Simulation summary

We ran DFT-r2SCAN on CaPd3O6 (Cmmm) and found that its me* along a is 1.6 m_e, its electron effective mass along c is 1.8 m_e and its conduction-band effective mass along b is 4.7 m_e.
When Mn3(PO4)2 (P-1) is calculated with r²SCAN+U, the effective electron mass along a direction 6° from [010] is 0.54 m_e, the effective mass of electrons at an angle of 14° to the normal of the (100) plane is 0.57 m_e and the electron effective mass along a direction 15° from the reciprocal axis c* is 0.60 m_e.
When BiClF2 (Cmcm) is calculated with r²SCAN+rVV10, the conduction-band effective mass along b is 0.28 m_e, the me* along a is 0.69 m_e and the electron effective mass along c is 5.1 m_e.
We ran r²SCAN+U on the thallium lanthanum nickel oxide TlLa2NiO6 (P2_1/c) and found that its conduction-band effective mass along b is 0.64 m_e, its effective electron mass at 6° to the a direction is 2.3 m_e and its electron effective mass along a direction 6° from the reciprocal axis c* is 8.2 m_e.
We ran DFT-r2SCAN on Ca12Al14O33 (I-4) and found that its ab-plane effective electron mass is 0.54 m_e and its electron effective mass along c is 0.56 m_e.
When BaCs3Ge2Cl9 (P-3m1) is calculated with r²SCAN+rVV10, the ab-plane effective electron mass is 0.57 m_e and the electron effective mass along c is 0.96 m_e.
We ran r²SCAN+U on the lithium titanium chloride Li5TiCl8 (Cmmm) and found that its me* along a is 12 m_e.
We ran r²SCAN+rVV10 on Na3La2CeTe6 (C2/m) and found that its effective electron mass at 12° to the a direction is 12 m_e, its conduction-band effective mass along b is 16 m_e and its electron effective mass along a direction 12° from the reciprocal axis c* is 17 m_e.
When the rubidium rhodium oxide Rb2RhO4 (C2/m) is calculated with DFT-r2SCAN, the electron effective mass along c is 13 m_e and the conduction-band effective mass along b is 20 m_e.
We ran DFT-r2SCAN on the strontium rhodium zirconium oxide Sr4Rh2ZrO9 (P321) and found that its ab-plane effective electron mass is 35 m_e and its electron effective mass along c is 3.2 m_e.
We ran r²SCAN+rVV10 on Pb2PoS (R-3m) and found that its ab-plane effective electron mass is 0.15 m_e and its electron effective mass along c is 0.12 m_e.
We ran r²SCAN+rVV10 on PbH3SBr3 (Cm) and found that its conduction-band effective mass along b is 0.34 m_e, its me* at 19° from [10−1] is 1.9 m_e and its me* at 6° from [101] is 2.7 m_e.
When the sodium vanadium iodide NaVI4 (P-1) is calculated with r²SCAN+U+rVV10, the me* at 19° from [1−10] is 2.3 m_e, the me* at 2° from [11−1] is 5.9 m_e and the me* at 20° from [111] is 8.2 m_e.
We ran r²SCAN+rVV10 on Ag2Al2Te3Se (C2) and found that its effective electron mass at 13° to the a direction is 0.15 m_e, its electron effective mass along a direction 13° from the reciprocal axis c* is 0.17 m_e and its conduction-band effective mass along b is 0.17 m_e.
When Zr2ON2 (I4/mmm) is calculated with DFT-r2SCAN, the ab-plane effective electron mass is 0.27 m_e.
We ran DFT-r2SCAN on the sodium bismuth mercury oxide Na3BiHg2O6 (C2/m) and found that its conduction-band effective mass along b is 0.28 m_e, its effective mass of electrons at an angle of 13° to the normal of the (100) plane is 0.30 m_e and its me* at 13° from c is 0.34 m_e.
When the gallium sulfide GaS (P-6m2) is calculated with r²SCAN+rVV10, the ab-plane effective electron mass is 0.47 m_e and the electron effective mass along c is 1.2 m_e.
When the lanthanum copper telluride LaCuTe2 (P2_1/c) is calculated with r²SCAN+rVV10, the effective electron mass at 7° to the a direction is 0.22 m_e, the conduction-band effective mass along b is 0.41 m_e and the electron effective mass along a direction 7° from the reciprocal axis c* is 0.56 m_e.
We ran DFT-r2SCAN on CsAgPtF6 (P312) and found that its ab-plane effective electron mass is 7.1 m_e and its electron effective mass along c is 15 m_e.
When BiMnPa2O8 (I-4) is calculated with DFT-r2SCAN, the ab-plane effective electron mass is 6.5 m_e and the electron effective mass along c is 24 m_e.
When the copper indium vanadium oxide CuInVO5 (P2_1/c) is calculated with DFT-r2SCAN, the me* along a is 49 m_e.
When the lithium manganese iodide Li2MnI4 (I-42m) is calculated with r²SCAN+U+rVV10, the ab-plane effective electron mass is 22 m_e.
We ran DFT-r2SCAN on TiCdTeO6 (P-31c) and found that its ab-plane effective electron mass is 0.63 m_e and its electron effective mass along c is 7.9 m_e.
When NH4Co(HCO2)Cl2 (C2/c) is calculated with r²SCAN+U+rVV10, the conduction-band effective mass along b is 18 m_e and the me* at 4° from [10−1] is 28 m_e.
We ran DFT-r2SCAN on Au2Na4SbAs (Amm2) and found that its me* along a is 0.087 m_e, its conduction-band effective mass along b is 0.49 m_e and its electron effective mass along c is 0.76 m_e.
When BaAsF7 (P-1) is calculated with DFT-r2SCAN, the effective electron mass along a direction 13° from [010] is 0.84 m_e, the me* at 26° from [1−1−1] is 1.1 m_e and the me* at 23° from [101] is 1.3 m_e.
When WFeLaCaO6 (P1) is calculated with r²SCAN+U, the me* at 3° from [110] is 1.6 m_e, the electron effective mass along a direction 6° from the reciprocal axis c* is 8.6 m_e and the me* at 6° from [1−10] is 34 m_e.
When the sodium lead nickel fluoride Na2PbNiF8 (Cmmm) is calculated with r²SCAN+U, the me* along a is 0.91 m_e, the electron effective mass along c is 1.3 m_e and the conduction-band effective mass along b is 1.5 m_e.
When the potassium lithium manganese bromide KLi2MnBr6 (P-1) is calculated with r²SCAN+U+rVV10, the effective electron mass at 7° to the a direction is 11 m_e.
When the silver cadmium aluminum telluride AgCd2AlTe4 (I-42m) is calculated with r²SCAN+rVV10, the ab-plane effective electron mass is 0.13 m_e and the electron effective mass along c is 0.13 m_e.
We ran r²SCAN+rVV10 on the sodium barium uranium sulfide Na2BaU2S7 (I4/mmm) and found that its ab-plane effective electron mass is 5.2 m_e.
We ran r²SCAN+rVV10 on Sr2ZnBiP (P21/m) and found that its conduction-band effective mass along b is 0.49 m_e, its effective mass of electrons at an angle of 11° to the normal of the (100) plane is 0.56 m_e and its me* at 11° from c is 1.1 m_e.